DFT results

Formula, Method, Remark, Result
a-Al2O3-HfO2-SiO2 (molar ratio 23.5:45.7:30.9), r2SCAN with HSE06's shift, a learned potential made the glass, calculated Tauc gap 6.076 eV; real part of the refractive index at 633 nm 1.775
"a-ZrO2-TiO2-HfO2 (39 mol% TiO2 and 10 mol% HfO2, balance ZrO2)", r2SCAN with HSE06's shift, a learned potential made the glass, calculated Tauc gap 4.367 eV; real part of the refractive index at 633 nm 2.255
a-Ta2O5-Nb2O5-Bi2O3 (molar ratio 51:40:9), r2SCAN with HSE06's shift, a learned potential made the glass, calculated Tauc gap 4.277 eV; real part of the refractive index at 633 nm 2.099
a-HfO2-Ta2O5 (molar ratio 84.4:15.6), r2SCAN with HSE06's shift, a learned potential made the glass, calculated Tauc gap 4.828 eV; real part of the refractive index at 633 nm 2.144
a-Si0.36B0.26Al0.24Ca0.14O0.98N0.42, r2SCAN with HSE06's shift, a learned potential made the glass, calculated Tauc gap 5.211 eV; real part of the refractive index at 633 nm 1.716
a-Te39As29Ge22Sb10, r2SCAN with HSE06's shift, "a learned potential made the glass; this method failed a lab check: Tauc gap, between like materials", calculated Tauc gap 0.551 eV
a-B2O3-SiO2 (molar ratio 36.1:63.9), r2SCAN with HSE06's shift, a learned potential made the glass, calculated Tauc gap 8.147 eV; real part of the refractive index at 633 nm 1.456
a-Se34As31Sb28Si7, r2SCAN with HSE06's shift, "a learned potential made the glass; this method failed a lab check: Tauc gap, between like materials", calculated Tauc gap 0.784 eV
a-Al2O3-B2O3-CaO (molar ratio 74.8:12.1:13.1), r2SCAN with HSE06's shift, a learned potential made the glass, calculated Tauc gap 5.850 eV; real part of the refractive index at 633 nm 1.657
amorphous Ti60Ta40 oxide, r2SCAN with HSE06's shift, a learned potential made the glass, calculated Tauc gap 4.152 eV; real part of the refractive index at 633 nm 2.260
"a-GeO2-TiO2-ZrO2 (26 mol% TiO2 and 24 mol% ZrO2, balance GeO2)", r2SCAN with HSE06's shift, a learned potential made the glass, calculated Tauc gap 4.587 eV; real part of the refractive index at 633 nm 2.000
a-Ta2O5-TiO2-BaO (molar ratio 38.9:40.3:20.8), r2SCAN with HSE06's shift, a learned potential made the glass, calculated Tauc gap 4.456 eV; real part of the refractive index at 633 nm 2.104
amorphous Si73Zr20Ca7 oxynitride with 42% N, r2SCAN with HSE06's shift, a learned potential made the glass, calculated Tauc gap 3.971 eV; real part of the refractive index at 633 nm 1.906
a-Te57Se17Si16Sb10, r2SCAN with HSE06's shift, "a learned potential made the glass; this method failed a lab check: Tauc gap, between like materials", calculated Tauc gap 0.915 eV
a-Al0.52Si0.48O1.18N0.37, r2SCAN with HSE06's shift, a learned potential made the glass, calculated Tauc gap 5.535 eV; real part of the refractive index at 633 nm 1.715
a-Hf0.54Zr0.46O2, r2SCAN with HSE06's shift, a learned potential made the glass, calculated Tauc gap 5.234 eV; real part of the refractive index at 633 nm 2.127